DFT results

Within r2SCAN molecular dynamics, the recoil ejection of HfF from the surface of fluorinated m-HfO₂(001) with 7.6 bridging F nm⁻², plus 0.9 nm⁻² O → 2 F replacements (HfF given 16.03 eV along the outward surface normal as one unit, bound to the surface by 3 Hf-O and 3 Hf-F bonds, Hf 1.70 Å beneath the top atom, 1.06 nm² cell, T = 0 K, one MD run) (remark: may be off, as the trajectory didn't conserve energy well) is found to have a gain in potential energy (at 140.45 fs) of 8.83 eV, a gain in potential energy (at 171.56 fs) of 9.18 eV, a gain in potential energy (at 201.56 fs) of 10.25 eV, a gain in potential energy (at 231.56 fs) of 10.57 eV, a gain in potential energy (at 266.17 fs) of 9.69 eV and a gain in potential energy (at 303.17 fs) of 10.17 eV.